First-principles data

| Formula | Space group | Case | Theory | Remark | Result |
|---|---|---|---|---|---|
| MnMgTeO<sub>6</sub> | P312, trigonal | neutral Te<sub>i</sub> defect, 27-atom supercell | optB88-vdW | not the ground state | net spin moment of the cell 6.999 μB; largest spin moment on one atom 2.388 μB |
| Ga<sub>2</sub>PdBa<sub>2</sub> | - | (001)-oriented slab, ≈11-Å-thick layer with the outermost Ga substituted by In, indices in the ordered crystal's lattice basis | DFT-PBEsol | - | work function 2.83 eV |